crystal, space group, method, remark, ΔE_f [eV atom⁻¹]
Ca4ZnIn, P4/mmm, DFT-PBEsol, -, -0.25
orthorhombic BaSrRh4Ge2As2, Amm2, mBEEF, doubtful: it includes the strain energy of another functional's geometry, -0.91
tetragonal CdBiO2I, I4mm, hybrid DFT (HSE06), -, -1.02
monoclinic TiNi2Pt2, C2/m, optPBE-vdW, -, -0.53
rhombohedral InBiSe2, R3m, PET-OMat-S (machine-learned potential), -, -0.37
tetragonal Sc3InAlN5, I4mm, SCAN, -, -1.51
tetragonal Ti2Ta2N3, I4/mmm, PET-OMat-S (machine-learned potential), -, -1.36
tetragonal RbMgInF4, I4mm, RPA@r2SCAN, -, -2.96